{"compound": "ZrPuCuS₄", "space_group": "Imma", "method": "DFT-r2SCAN", "DOS(EF) [per eV per atom]": 0.21}
{"compound": "CrZnP₂O₇", "space_group": "P2₁/c", "method": "r2SCAN+U", "Cr quadrupolar coupling magnitude [MHz]": 20.4, "max. NQR freq. (Cr) [MHz]": 10.6}
{"compound": "C₁₃H₁₁BrO₂", "space_group": "P2₁", "method": "r2SCAN+rVV10", "mean atomic volume [Å3/atom]": 10}
{"compound": "K₃SbSeS₃", "space_group": "R3c", "method": "DFT-HSE06", "theoretical smallest valence-to-conduction band separation at the same k-point [eV]": 3.13, "theoretical energy gap including spin-orbit interaction [eV]": 3.07, "theoretical direct gap Eg,dir with spin-orbit coupling included [eV]": 3.07}
{"compound": "KCrCl2F", "space_group": "P4/mmm", "method": "r2SCAN+U", "theoretical band-gap energy [eV]": 0.0}
{"compound": "Ta3W3B4", "space_group": "Amm2", "method": "DFT-r2SCAN", "unscreened free-carrier plasma energy ħω_p [eV]": 4.58, "smallest principal Drude plasma energy ħω_p [eV]": 4.14, "total solar absorptance of an opaque surface [%]": 42, "visible light transmittance of a 10 nm film [%]": 21, "hyperbolic bandwidth [eV]": 0.00, "average imaginary part of the interband relative permittivity (800–2500 nm)": 40}
{"compound": "SnRhMg", "space_group": "P4/nmm", "method": "DFT-r2SCAN", "number of 4d electrons per rhodium atom in filled states": 8.6, "DOS-weighted average of E − EF over occupied Rh 4d states [eV]": -2.82, "number of 5s electrons per tin atom in filled states": 1.6, "DOS-weighted average of E − EF over occupied Sn 5s states [eV]": -7.80, "number of 5p electrons per tin atom in filled states": 3.2, "DOS-weighted average of E − EF over occupied Sn 5p states [eV]": -3.14}
{"compound": "Ti₄GaC₂Bi", "space_group": "P6̄m2", "method": "DFT-r2SCAN", "real part of the dielectric constant at a wavelength of 633 nm": -1.4, "imaginary part of the relative permittivity at 633 nm": 19}
{"compound": "MgIn8Sn2", "space_group": "P4/mmm", "method": "DFT-r2SCAN", "DOS(EF) [per eV per atom]": 0.44}
{"compound": "hcp Pd", "space_group": "P63/mmc", "method": "DFT-r2SCAN", "ΔEf [eV per atom]": 0.0}
{"compound": "Au₂Sr₂Ba₃", "space_group": "C2/m", "method": "DFT-r2SCAN", "bulk modulus B [GPa]": 16}
{"compound": "Au₂BaSbSe₄", "space_group": "I222", "method": "r2SCAN+rVV10", "DOS at the Fermi level (SOC included) [per eV per atom]": 0.66}